With r²SCAN, we obtain for an O atom (bonded to 2 Ga and 2 Zn at 1.86 to 2.16 Å) in amorphous Ga-Zn oxide (Ga:Zn = 2:1) (defect-free, quenched sample 3) (remark: such values missed their lab check; a learned potential made the glass) a ¹⁷O C_Q of 2.94 MHz and a quadrupole asymmetry parameter η of 0.83.

Calculations on a free-standing (100) film of 6 cation layers cut from α-PbO2-type (Pbcn) TiO2 (indexed on a 4.5 × 5.5 × 4.9 Å cell, with 1 H2O taken up on each face per 27 Å² cell) with PBEsol on r2SCAN+rVV10 geometries (remark: the same calculation in r2SCAN+rVV10 missed its lab check) yield an E$_{surf}$ (mean of both faces, relative to the crystal and free H2O at 0 K) of 0.48 J/m2 and a ΔE per adsorbed H$_{2}$O with respect to the clean film (negative when adsorption is favored) of -1.367 eV.